Q: What does r²SCAN+U shifted to the HSE06 gap give for GaTiV₂O₆ [R3]?
A: The long-wavelength refractive index is 2.69, the electronic part of the relative permittivity (ε_el) is 7.23, the real refractive index (589 nm) is 2.85, the optical birefringence (λ → ∞) is 0.275, the optical birefringence at 589 nm is 0.215 and the photon energy hν at the 1 per micron onset of direct absorption is 1.31 eV.

Q: What does r²SCAN+rVV10 shifted to the HSE06 gap give for C18H10BF2N3 [P-1]?
A: The long-wavelength refractive index is 2.08, the electronic part of the relative permittivity (ε_el) is 4.33, the real refractive index (589 nm) is 3.07, the optical birefringence (λ → ∞) is 0.902, the optical birefringence at 589 nm is 2.947 and the photon energy hν at the 1 per micron onset of direct absorption is 2.02 eV.

Q: What does r²SCAN+rVV10 shifted to the HSE06 gap give for C₁₄H₁₄ClN₃O [P1̄]?
A: The long-wavelength refractive index is 1.79, the electronic part of the relative permittivity (ε_el) is 3.20, the real refractive index (589 nm) is 1.84, the optical birefringence (λ → ∞) is 0.282, the optical birefringence at 589 nm is 0.319 and the V-number is 22.

Task: estimate the r²SCAN shifted to the HSE06 gap result for Ra₂PuN₃ [Cmcm].
Answer: long-wavelength refractive index 2.95, electronic part of the relative permittivity (ε_el) 8.69, real refractive index (589 nm) 2.62, optical birefringence (λ → ∞) 0.040, optical birefringence at 589 nm 0.656 and photon energy hν at the 1 per micron onset of direct absorption 1.16 eV

Task: estimate the r²SCAN shifted to the HSE06 gap result for BaSrYBiO6 [F-43m].
Answer: long-wavelength refractive index 1.97, electronic part of the relative permittivity (ε_el) 3.90, real refractive index (589 nm) 2.02, V-number 30, photon energy hν at the 1 per micron onset of direct absorption 4.59 eV and calculated E_onset − E_g 0.62 eV

Q: What does r²SCAN shifted to the HSE06 gap give for TaO₂(OH) [P1]?
A: The long-wavelength refractive index is 2.02, the electronic part of the relative permittivity (ε_el) is 4.09, the real refractive index (589 nm) is 2.07, the optical birefringence (λ → ∞) is 0.097, the optical birefringence at 589 nm is 0.111 and the V-number is 27.

Q: What does r²SCAN+U shifted to the HSE06 gap give for Na2VF5 [C2/c]?
A: The long-wavelength refractive index is 1.42, the electronic part of the relative permittivity (ε_el) is 2.01, the real refractive index (589 nm) is 1.43, the optical birefringence (λ → ∞) is 0.044, the optical birefringence at 589 nm is 0.046 and the V-number is 69.

Task: estimate the r²SCAN shifted to the HSE06 gap + SOC result for Ca₄BiSbO [I4mm].
Answer: long-wavelength refractive index 2.85, electronic part of the relative permittivity (ε_el) 8.14, real refractive index (589 nm) 3.36, optical birefringence (λ → ∞) 0.106, optical birefringence at 589 nm 0.032 and photon energy hν at the 1 per micron onset of direct absorption 1.41 eV